Calculated properties

We ran r²SCAN on CsHgBrCl$_2$ (space group #11) and found that its average volume per atom is 42 Å^3/atom.
We ran PET-MAD-S 1.6 (machine-learned potential) on Br6 Fr2 K1 Y1 (space group Fm-3m, #225) and found that its shear modulus (VRH average) is 6.37 GPa, its VRH-averaged elastic modulus E is 16.58 GPa, its elastic tensor component C$_{11}$ is 33.81 GPa, its elastic tensor component C$_{12}$ is 3.91 GPa, its elastic tensor component C$_{44}$ is 3.30 GPa and its ν (Hill average) is 0.301.
We ran DFT-LDA on V$_4$AuSiC$_2$ (space group #187) and found that its average volume per atom is 11 Å^3/atom.
We ran r²SCAN on CaAuF$_5$ (space group #2) (+1% biaxial strain in the (001) plane) and found that its lattice parameter a is 4.333 Å, its unit-cell edge length c is 5.926 Å, its mass per unit volume is 4.587 g/cm³, its mean NN distance is 1.996 Å, its shortest center-to-vertex distance in the F coordination polyhedron is 1.924 Å and its maximum first-shell F–neighbour separation r$_{max}$ is 2.166 Å.
We ran optB88-vdW on BaPdGe$_3$ (space group #107) (-2% uniaxial strain along [110]) and found that its average volume per atom is 23 Å^3/atom.
When ScSeO$_3$Cl (space group #11) is calculated with GGA-PBEsol, the shear modulus (VRH average) is 26.20 GPa, the VRH-averaged elastic modulus E is 68.52 GPa, the Γ-point frequency of the computational cell's topmost phonon branch is 852.7 cm^-1, the ν (Hill average) is 0.308, the polycrystalline longitudinal sound velocity is 5.312 km/s and the polycrystalline shear wave velocity is 2.799 km/s.
We ran vdW-DF2 on Mo$_2$Al (space group #164) and found that its calculated band-gap energy is 0.0 eV.
When ordered AlP$_{0.6}$As$_{0.4}$ (space group #44) is calculated with GGA-PBEsol, the low-frequency dielectric constant is 11.
When Rh2In3 (space group P-3m1) (-2.4% uniaxial strain along [0001]) is calculated with GGA-PBEsol, the lowest optical phonon frequency at Γ (imaginary shown as negative) is 103.3 cm^-1.
We ran GGA-PBEsol on LaTaAsO (space group #129) (on the lattice of LaTaPO) and found that its average DOS within approximately ±0.2 eV of the Fermi level is 0.445 states/eV per atom.
We ran r²SCAN on IrGaO$_4$ (space group #65) and found that its average volume per atom is 10 Å^3/atom.
When ordered Al$_{0.5}$Ga$_{0.5}$Te (space group #123) is calculated with PET-MAD-S 1.6 (machine-learned potential), the Γ-point frequency of the computational cell's topmost phonon branch is 170.6 cm^-1 and the ΔH$_{mix}$ relative to GaTe (Fm$\bar{3}$m) and AlTe (Fm$\bar{3}$m) is -7.422 meV atom⁻¹.